With r²SCAN+U, we obtain for La3Al2VO9 (C2/m) a rigidity modulus of 117 GPa, an E-modulus of 294 GPa, a Poisson's ratio of 0.26, a D$_{calc}$ of 6.56 g/cm^3, a bulk modulus (K) of 204 GPa and a universal anisotropy of 0.07. Calculations on As2 Be1 Na1 Zn1 (C2/m) with r²SCAN shifted to the HSE06 gap yield an index of refraction for b-polarized light (589 nm) of 3.24, a 589 nm refractive index along an indicatrix axis inclined at 57° to a of 3.86 and a refractive index n for 589 nm light polarised at 32° to the c axis of 4.40. With r²SCAN, we obtain for Pd7ZnSb2As2 (I4/mmm) an interband contribution to ε$_2$ at 3 eV of 9.5 and an interband contribution to ε$_2$ at 5 eV of 4.5. Calculations on Bi1 Ca1 O6 Te1 (P-31c) with r²SCAN yield a B/G of 2.10, a longitudinal acoustic velocity of 4.98 km s⁻¹, a shear wave velocity of 2.69 km s⁻¹, a Debye sound velocity v$_D$ of 3.00 km s⁻¹, a θ$_{Debye}$ of 367 K and a glass limit of κ$_{lat}$ of 0.98 W/m-K. Calculations on Ti4WIr3 (P4/mmm) with r²SCAN yield an average volume per atom of 15.1 Å³/atom. Calculations on Ca1 Pd2 Sr1 (P4/mmm) with r²SCAN yield a Re(ε) at 633 nm of -11 and a dielectric loss factor ε″ at 633 nm wavelength of 12. With r²SCAN, we obtain for C3 Sc2 Sn3 Zr4 (C2/c) a ħω_p of 3.94 eV, a root mean square (RMS) electron velocity on the Fermi surface of 5.76 ×10⁵ m/s, a product of electrical resistivity ρ and carrier mean free path λ of 19.8 ×10⁻¹⁶ Ω m², a lowest plasma frequency ω$_p$ of 2.67 eV, a largest principal plasma frequency of 4.45 eV and a ρ$_{0λ}$ along the best axis of 16.5 ×10⁻¹⁶ Ω m². Calculations on CaMnTa2N4 (Cmcm) with r²SCAN yield a Ca-3d N(E$_F$) per eV per Ca atom of 0.008, a Mn-3d N(E$_F$) per eV per Mn atom of 0.086, a Ta-5d N(E$_F$) per eV per Ta atom of 0.097 and a N-2p N(E$_F$) per eV per N atom of 0.019.